First-principles data

Compound, Space group, System, Method, Result
SrHfNb2O8, P-3m1, on the lattice of SrHfV2O8, DFT-r2SCAN, mean distance to the nearest neighbour 1.898 Å; mean distance from the Nb site to its 4 nearest neighbours 1.823 Å
Co2VNbTi8, I4/mmm, "+3% biaxial strain in the (001) plane, other dimensions held", DFT-PBEsol, mean distance to the nearest neighbour 2.679 Å; shortest distance from Co to its first shell of neighbours 2.623 Å; longest distance from Co to its first shell of neighbours 2.643 Å